Task: estimate the r²SCAN result for a (20$\bar{2}$1)-oriented surface of hexagonal ZrPtAl (space group No. 189).
Answer: specific surface energy 1.91 J/m2